Simulation summary

According to PET-OMAD-S (machine-learned potential), tetragonal Al3CoPt2 (space group P4/mmm) has a minimum optical phonon frequency ω_min at the Γ point (imaginary modes negative) of 56.32 cm^-1.

At the GGA-PBEsol level, ZrNbF6 (space group Fm-3m) (on the lattice of TiNbF6) (remark: doubtful: a missing or small moment may come from starting with too little spin, or none) shows a density of states within about 0.2 eV of the Fermi energy of 0.875 states/eV per atom.

According to r2SCAN+D3(BJ)-ATM, vanadium aluminum carbide MAX phase (space group P6_3/mmc) ((10-10) in-plane biaxial strain of -1.5%) has an atomic volume of 11.5 Å³/atom.

According to HSE, monoclinic Y4MgSe7 (space group Cm) (uniaxially strained by +1% along [010]) has a theoretical energy band gap of 1.41 eV.

According to PBEsol+U, trigonal BiVBaO6 (space group P312) (remark: doubtful) has a mean electronic dielectric constant ε_∞ of 5.463 and an isotropically averaged refractive index n(λ → ∞) of 2.337.

At the LDA level, orthorhombic Ga4S4TeSe (space group Imm2) (remark: doubtful) shows a hole effective mass (harmonic mean over directions) of 0.534 m_0.

At the vdW-DF3-opt2 level, hexagonal IrKTe2 (space group P6_3/mmc) (remark: without LO-TO splitting) shows a top zone-centre optical mode of 178 cm^-1.

According to HSE, V2B3 (space group Cmcm) (+2% biaxial strain in the (001) plane, other dimensions held) has a theoretical energy band gap of 0.00 eV.